HSE06 run on C19H13BF2N2O2 in Cc, #9 finished: computed lowest direct bandgap = 2.38 eV, computed band gap including spin-orbit coupling = 2.36 eV
HSE06 run on Cm(CO3)F in P-62m finished: computed lowest direct bandgap = 6.51 eV, computed band gap including spin-orbit coupling = 5.86 eV
HSE06 run on Ba5PuN4F2 in Amm2, #38 finished: computed lowest direct bandgap = 1.85 eV
HSE06 run on HoErAg2Se4 in Cmm2, #35 (remark: 4f levels left out) finished: computed lowest direct bandgap = 1.84 eV
HSE06 run on RaSc2F8 in C2/m, #12 finished: computed lowest direct bandgap = 7.93 eV, computed band gap including spin-orbit coupling = 7.93 eV, computed Eg^dir (with SOC) = 7.93 eV
HSE06 run on SrCaZn2As3 in C2/m, #12 finished: computed lowest direct bandgap = 0.87 eV, computed band gap including spin-orbit coupling = 0.81 eV
r2SCAN run on LaTc3O12 in R3c, #161 finished: computed lowest direct bandgap = 3.85 eV
HSE06 run on Gd2Ag2TeSe3 in Cm, #8 finished: computed lowest direct bandgap = 1.52 eV, computed band gap including spin-orbit coupling = 1.49 eV
HSE06 run on K2CuMgBr5 in Cmc2_1, #36 finished: computed lowest direct bandgap = 3.48 eV, computed band gap including spin-orbit coupling = 3.46 eV
GW (G₀W₀@r2SCAN) run on Be2SeS in I-42d finished: computed lowest direct bandgap = 4.48 eV, quasiparticle weight at the valence band maximum = 0.81, quasiparticle weight at the conduction band minimum = 0.83, computed band gap including spin-orbit coupling = 4.41 eV, computed Eg^dir (with SOC) = 4.41 eV
HSE06 run on Na2DyBiSe4 in P2/m (remark: 4f levels left out) finished: computed lowest direct bandgap = 2.47 eV
HSE06 run on C15H14BrNO3 in P-1, #2 finished: computed lowest direct bandgap = 3.59 eV, computed band gap including spin-orbit coupling = 3.55 eV
HSE06 run on C34H30N4O2 in P-1, #2 finished: computed lowest direct bandgap = 4.48 eV, computed band gap including spin-orbit coupling = 4.42 eV
HSE06 run on Fr2NaPuI6 in Fm-3m, #225 finished: computed lowest direct bandgap = 3.05 eV
r2SCAN run on K2PmTbO4 in P2/m (remark: 4f levels left out) finished: computed lowest direct bandgap = 4.27 eV
HSE06 run on Mn3SnO8 in P2, #3 finished: computed lowest direct bandgap = 2.39 eV, computed band gap including spin-orbit coupling = 2.22 eV
r2SCAN run on K5AlGe8 in R-3m, #166 finished: computed lowest direct bandgap = 1.51 eV
HSE06 run on K2PbNiO4 in C2, #5 finished: computed lowest direct bandgap = 1.86 eV, computed band gap including spin-orbit coupling = 1.77 eV
HSE06 run on C18H14ClN3 in P-1, #2 finished: computed lowest direct bandgap = 2.88 eV, computed band gap including spin-orbit coupling = 2.86 eV
HSE06 run on In2SiS3 in P-1, #2 finished: computed lowest direct bandgap = 2.08 eV, computed band gap including spin-orbit coupling = 1.78 eV
HSE06 run on Fr2HgSe in Fm-3m, #225 finished: computed lowest direct bandgap = 2.49 eV, computed band gap including spin-orbit coupling = 2.14 eV, computed Eg^dir (with SOC) = 2.25 eV
r2SCAN run on Cs2Ca(CO3)2 in R-3m finished: computed lowest direct bandgap = 5.00 eV
HSE06 run on K3Nd(C2O4)3·3H2O in P-1, #2 (remark: 4f levels left out) finished: computed lowest direct bandgap = 4.96 eV
HSE06 run on CsV2Br6 in C2/m, #12 finished: computed lowest direct bandgap = 1.14 eV